Calculated properties

gaseous ZrO(OH)2, name: dihydroxooxozirconium by ωB97X-D3(BJ) => E_ZPE 0.772 eV, ω_min (harmonic) 75 cm⁻¹, highest normal-mode frequency (harmonic) 3970 cm⁻¹
amorphous Ga-Zn oxide (Ga:Zn = 1:2), O atom (bonded to 2 Ga and 2 Zn at 1.87 to 2.45 Å), defect-free, quenched sample 1 by HSE06 on r2SCAN geometries (remark: such values missed their lab check; a learned potential made the glass) => ¹⁷O C_Q -2.31 MHz
gas-phase reaction B(OEt)3 → BH(OEt)2 + MeCHO by transition-state theory on r2SCAN-D4//PBE0-D3(BJ) (remark: not checked against measurements) => common logarithm of the unimolecular rate coefficient in the high-pressure limit (s⁻¹), 200 °C -16.2, common logarithm of the unimolecular rate coefficient in the high-pressure limit (s⁻¹), 300 °C -11.0, common logarithm of the unimolecular rate coefficient in the high-pressure limit (s⁻¹), 400 °C -7.2
Re_Mo–H_ad defect pair in a free-standing trigonal-prismatic (2H) MoSe2 monolayer by HSE06 (remark: the same atoms are lower as another defect; such sites, shapes and spins missed their lab check) => μ_spin, net, at charge 0 0.0 μB, nearest-neighbour Re–Se distance in charge state 0 2.45 Å, atomic charge of Re by Bader partitioning, total charge 0 0.60 e, nearest-neighbour H–Se distance in charge state 0 1.53 Å, h_H above the outer atomic plane (q = 0) 1.18 Å, atomic charge of H by Bader partitioning, total charge 0 -0.14 e
pristine Ru(0001) against a methylated amorphous SiO2 model of SiOCH bearing 2.8 Si-CH3 and 1.4 OH groups per nm², initial uptake of bis(ethylcyclopentadienyl)ruthenium after the inhibitor thiophene (100 Pa; a layer with a one-molecule gap in each cell wherever it stays), precursor at 10 Pa by transition-state theory on optB88-vdW//r2SCAN+rVV10 (no better than guessing on published processes) (remark: r2SCAN+rVV10 missed its lab check on sticking probabilities; first steps on ideal surfaces, not a film's selectivity; one patch of a glass that a learned potential made; the slab may have a lower form; this approach missed its lab check on selectivity; uptake on Ru(0001) may be too high; uptake on SiOCH may be too high) => log10 of the uptake rate ratio of Ru(0001) to SiOCH at 250 °C 14.2, log10 of the uptake rate ratio of Ru(0001) to SiOCH at 350 °C 11.2
rs-AlN with 12.5 cation% Ca and 12.5 cation% Hf, stress-free, one quasi-random Al36Ca6Hf6N48 cell by HSE06 on r2SCAN+rVV10 geometries (remark: not checked against measurements) => ΔE_v relative to wurtzite (anion alignment) 0.01 eV, lowest unoccupied level relative to that of the wurtzite phase, aligned at the anions -0.12 eV
gas-phase reaction Zr(SiMe3)(NMe2)3 → Zr(NMe2)3 + SiMe3 by CCSD(T)//PBE0-D3(BJ) (remark: not checked against measurements) => bond dissociation enthalpy, ΔH_298 269.1 kJ/mol
cobalt monosilicide (space group P2_13), freestanding 1.1 nm (100) film, 20 atomic layers, both faces Co/Si-terminated and cut 0.87 Å above the next Co/Si layer, with 5.2 F atoms/nm² adsorbed in an ordered layer on the top face by RPBE on rescaled r2SCAN geometries (remark: functionals differ widely on its moments) => N(E_F) per atom of the conductor 0.570 states/(eV atom)
V_O at the 180° domain wall parallel to (100) in the polar orthorhombic Pca2₁ phase of Hf0.5Zr0.5O2, with the tetragonal pattern reversed and the polar layers in register, cations ordered in planes that alternate along c, charge +2, defect at (0.25, 0.25, 0.25) of the non-polar parent's cell, 4-fold O site, one defect per 51 Å² of wall, wall moving with oxygen crossing the cation plane by PBEsol on r2SCAN+rVV10 geometries (remark: not checked against measurements) => pristine-wall migration barrier for the same area of wall 0.116 eV
Si(100)-(2×1) surface with one NH2 and one H per dimer and all NH2 groups aligned on one side of the row, reaction Si-H* + aniline → Si-NHPh* + H2, 1.18 nm² cell, gas at 10 Pa by transition-state theory on r2SCAN+rVV10 (remark: this method missed its lab check on sticking probabilities; with estimated vibrations) => log10(r_net / s⁻¹) per site at 150 °C, competing reactions neglected -16.7, log10(r_net / s⁻¹) per site at 250 °C, competing reactions neglected -13.8, log10(r_net / s⁻¹) per site at 350 °C, competing reactions neglected -11.8, log10(r_net / s⁻¹) per site at 450 °C, competing reactions neglected -10.4
gas-phase dissociative electron attachment e⁻ + Ti(OEt)4 → Ti(OEt)3 + OEt⁻ by B2GP-PLYP-D3(BJ)//ωB97X-D3(BJ) (remark: not checked against measurements) => thermochemical threshold E_th(0 K) 2.58 eV
gas-phase reaction Ni(PF3)4 → Ni(PF3)3 + PF3 by PBE0-D3(BJ) => d(Ni-P) to the leaving ligand in the reactant 2.074 Å, Wiberg-Mayer bond order to the leaving group (total) 0.51, relaxed force constant of the breaking bond 203 N/m, atoms-in-molecules (AIM) charge on the leaving ligand in the reactant 0.02 e, electronic dissociation energy to unrelaxed fragments 189 kJ/mol
AlN(10-10), with one OH on each top Al and one H on each top N, after replacing 4.3 OH per nm² by F, 0.93 nm² cell by r2SCAN+rVV10 (remark: the starting surface has a lower form) => VBM of the upper half of the slab vs. vacuum -7.92 eV, conduction band minimum of the slab's upper half relative to vacuum -2.79 eV
reaction Ta(N(CH3)2)5(g) + 3/2 [AlCl3]2(g) + 2 H2(g) → Al3Ta(s) + 5 CH3NCH2(g) + 9 HCl(g) by ωB97M(2) with measured sublimation enthalpies and rev-vdW-DF2's formation energy of the solid (remark: the same calculation in ωB97M-V missed its lab check) => ΔH_298K for the reaction 16.77 eV
Cl-passivated Ge(001)-(2×1), reaction SiCl2(g) + Cl* → SiCl3* (insertion in a surface bond) at a surface Sn atom next to Ge, 2.56 nm² cell by r2SCAN+rVV10 => d(Si-Sn) of the new bond, product 2.60 Å, d(Si-Cl) of the new bond, product 2.02 Å
formation of RhF5* and F* from RhF6* on the Al/Rh-terminated RhAl(110) slab with H preadsorbed at an areal density of 11.9 nm⁻², 1.01 nm² cell by optB88-vdW//rev-vdW-DF2 (remark: the same calculation in rev-vdW-DF2 missed its lab check on clean surfaces' barriers; only an estimate, as no saddle converged; a reactant or product has no intact minimum) => E_TS − E(gas-phase reactant) -7.09 eV
tetragonal (P42/nmc) Hf0.5Zr0.5O2 with La on 6.25% of the cation sites and compensating vacancies on 1.56% of the O sites, clamped to the polar phase's (001) plane at -1% biaxial strain, in its own lowest orientation, one quasi-random Hf15Zr15La2O63 cell by r2SCAN+rVV10 => average effective coordination number of La 7.2, d_mean(La), bond length 2.415 Å, average effective coordination number of Hf 6.4, d_mean(Hf), bond length 2.120 Å, average effective coordination number of Zr 6.7, d_mean(Zr), bond length 2.149 Å
initially unpassivated copper (111) surface with nitrogen adsorbed to an areal density of 4.6 atoms/nm², 0.66 nm² cell by r2SCAN+rVV10 (remark: a rebuilt layer, which a real surface needn't reach) => number of broken back bonds per cell 6
gas-phase dissociative electron attachment e⁻ + SnCl(OEt) → Sn(OEt)⁻ + Cl by r2SCAN-D4//ωB97X-D3(BJ) (remark: not checked against measurements) => thermochemical threshold E_th(0 K) 3.13 eV
Hf0.5Zr0.5O2:Fe (Pca2₁, 6.25% cation-site substitution, 1.56% of O sites vacant for charge balance), stress-free, one quasi-random Hf15Zr15Fe2O63 cell, uniform polarization reversal through the tetragonal structure by r2SCAN+rVV10 (remark: the tetragonal structure is distorted) => cell volume per cation at the saddle point 33.40 Å^3, calculated band gap (at the transition state) 2.02 eV
S on the Si site at the (114)[1-10] symmetric tilt grain boundary in C11b MoSi2, substituting for Si 1.6 Å from the boundary plane, one solute atom per 0.81 nm² by r2SCAN (remark: not checked against measurements) => solute segregation energy, referenced to a substitutional site in bulk MoSi2 (negative values favour segregation) -0.89 eV
bare W(110) surface, Cl atom (in Cl2MoO; bonded to Mo, and to W of the surface) of the adsorbed product of the step MoO2Cl2 → MoOCl2* + O*, coverage 0.88 per nm² by r2SCAN ΔSCF on r2SCAN+rVV10 geometries (remark: its lab check passed, but had no case like this; the product may have lower forms) => chlorine 2p3/2 electron binding energy below the Fermi level after calibration against a single experimental peak 198.61 eV
cyclic C(CHCH3)CHCHCHCH adsorbed on Al-terminated RuAl(100) by rev-vdW-DF2 => change in zero-point vibrational energy (ZPVE) upon adsorption -0.01 eV, adsorbate net charge from Bader charge analysis -1.57 e, work-function difference between the surface with and without the adsorbate, one adsorbate per 1.07 nm² 0.09 eV, highest harmonic vibrational frequency of the adsorbate 3123 cm⁻¹
product complex of the gas-phase reaction Hf(CH3O)(MeCp)2(CH3) + B(OH)(OSiH3)2 → Hf(OB(OSiH3)2)(MeCp)2(CH3) + CH3OH, singlet; second reactant: a molecular model of boron's hydroxyl; surface modeled: silica by PW6B95-D3(BJ)//ωB97X-D3(BJ) (remark: not checked against measurements) => relative enthalpy at 298 K (vs. separated reactants) -57.2 kJ/mol